| Compound | Symmetry | Case | Method | Remark | Minimum P-Ni distance [Å] | Minimum P-Al distance [Å] | Distance from P to the nearest ideal Ni lattice site (vacant) [Å] |
|---|---|---|---|---|---|---|---|
| trinickel aluminide | Pm-3m | P trapped at a vacancy of Ni, P next to 8 Ni and 4 Al | DFT (r2SCAN) | run without spin, though r2SCAN would give the crystal moments | 2.39 | 2.65 | 0.00 |